formula & symmetry & method & hole density-of-states effective mass (HSE06) [mₑ] \\
\hline
triclinic silver copper aluminum selenide (AgCu$_3$Al$_4$Se$_8$) & P1 & HSE06 with spin-orbit coupling where it matters, at 300 K & 0.79 \\
monoclinic CdSnSbP & Cc & HSE06 with spin-orbit coupling where it matters, at 300 K & 0.24 \\
orthorhombic Ag$_3$AsSe$_4$ & Pmn2$_1$ & HSE06 with spin-orbit coupling where it matters, at 300 K & 3.10 \\
orthorhombic bismuth gallium telluride (BiGaTe) & Pnma & HSE06 with spin-orbit coupling where it matters, at 300 K & 0.65 \\
Ag2ZnSnTeS3 & Cm & HSE06 with spin-orbit coupling where it matters, at 300 K & 2.08 \\